{"formula": "RhIr", "sg": "R-3m", "xc": "r2SCAN", "optical absorption per unit volume of a small spherical particle in water between 400 and 700 nm [μm²/μm³]": 6.6, "optical absorption per unit volume of a small spherical particle in water between 700 and 1350 nm [μm²/μm³]": 1.7}
{"formula": "cubic Sc₁₂Ni₆P (scandium nickel phosphide)", "sg": "Im-3", "xc": "r2SCAN", "average Bader charge of Sc [e]": 1.25, "average Bader charge of Ni [e]": -1.97, "average Bader charge of P [e]": -2.17}